* SiBr₄/Rh(111), clean surface, coverage 1.01 per nm², intact: rev-vdW-DF2 (remark: at best metastable, as a reacted form is lower in r2SCAN+rVV10) shortest interfacial Br-Rh bond, adsorbate Br to substrate Rh 2.62 Å